DFT results

PdRhTe2I2 (space group C2/m) / the learned potential PET-MAD, at its own relaxed structure and not DFT's / MLIP-optimized volume 31.47 Å³ per atom / formation energy E_f from a purely MLIP-based relaxation -0.406 eV per atom / energy above hull (E_hull) from relaxation with only a machine learning interatomic potential 15 meV per atom
Ti3Pt3Al2 (space group P63/mcm) / a learned potential, which relaxed it where DFT didn't / MLIP-optimized volume 15.58 Å³ per atom / formation energy E_f from a purely MLIP-based relaxation -0.886 eV per atom / energy above hull (E_hull) from relaxation with only a machine learning interatomic potential 46 meV per atom